- non-crystalline TiO<sub>2</sub> with 4.1 surface OH groups per square nanometer, reaction RuCp2 → Ru(C5H5)* + C5H5* (RuCp2 = bis(cyclopentadienyl)ruthenium), supercell area of 1.46 nm²: rev-vdW-DF2//r2SCAN+rVV10 (remark: r2SCAN+rVV10 missed its lab check on barriers; a higher saddle may lie on the way; one patch of a glass that a learned potential made; the saddle covers only part of the step) activation energy E<sub>a</sub> referenced to the adsorbed state 2.40 eV, apparent barrier (transition state vs. separated reactants) 1.47 eV